Computed values

AsBiCa4 [I4mm, #107]
functional: PBE
computed band gap: 0.00 eV

SiC [R-3m]
functional: PBE
computed band gap: 0.70 eV
observed: SiC (4H, P63mc): band gap = 3.27 eV (298 K)